First-principles data

LDA (VWN) gives AlPGeS in P3m1 a harmonic mean of the directional hole effective masses of 0.461 m₀.
PET-MAD-S 1.6 (machine-learned potential) gives Ba2SeH2 in I4/mmm (uniaxially strained by -0.8% along [100]) an E_strain of 0.395 meV/atom and a uniaxial stress (+ tensile, − compressive) of -0.649 GPa.